{"compound": "clean W(110) surface", "system": "(cyclopentadienyl)tris(dimethylamido)hafnium adsorbed on a full inhibitor layer of butylamine (bound by BuNH2 → C4H10N* + ½ H2; 6.1 per nm²), less one molecule per cell,, cell footprint 1.48 nm²", "method": "r2SCAN+rVV10", "shortest distance from the molecule's H to an inhibitor's H [Å]": 2.18, "height of the precursor's Hf above the undisturbed layer's top heavy atom [Å]": 3.0, "net Bader charge of the adsorbed molecule [e]": 0.01}
{"compound": "bare Cu(111)", "system": "bis(ethylcyclopentadienyl)ruthenium adsorbed on a full inhibitor layer of trichloro(propyl)silane (bound by Si(nPr)Cl3 → SiC3H7Cl2* + Cl*; 2.0 per nm²), 1.48 nm² cell", "method": "r2SCAN+rVV10", "shortest distance from the molecule's H to an inhibitor's H [Å]": 2.20, "height of the precursor's Ru above the undisturbed layer's top heavy atom [Å]": 2.6, "net Bader charge of the adsorbed molecule [e]": 0.03}
{"compound": "bare Ru(0001)", "system": "bis(cyclopentadienyl)ruthenium adsorbed on a full inhibitor layer of bis(dimethylamino)dimethylsilane (bound by SiMe2(NMe2)2 → SiC6H17N2* + ½ H2; 1.9 per nm²), 1.57 nm² cell", "method": "r2SCAN+rVV10", "shortest distance from the molecule's H to an inhibitor's H [Å]": 2.23, "height of the precursor's Ru above the undisturbed layer's top heavy atom [Å]": 1.4, "net Bader charge of the adsorbed molecule [e]": 0.00}
{"compound": "TiN(100) (clean surface)", "system": "bis(cyclopentadienyl)dihydridomolybdenum adsorbed on a full inhibitor layer of butanethiol (bound by BuSH → C4H9S* + ½ H2; 5.6 per nm²), cell footprint 1.78 nm²", "method": "r2SCAN+rVV10", "remark": "the reference layer relaxed to a lower form", "shortest distance from the molecule's H to an inhibitor's H [Å]": 2.16, "height of the precursor's Mo above the undisturbed layer's top heavy atom [Å]": 4.0, "net Bader charge of the adsorbed molecule [e]": 0.02}